Calculated properties

We ran r2SCAN on Y$_{3}$CBi (space group Cmmm) and found that its unscreened plasma frequency is 2.76 eV, its v$_{F}$,rms is 3.73 ×10⁵ m/s, its ρ·λ is 25.4 ×10⁻¹⁶ Ω m², its ω$_{p}$,min is 2.25 eV, its plasma frequency along the direction where it is highest is 3.10 eV and its ρλ product along the best axis is 20.4 ×10⁻¹⁶ Ω m².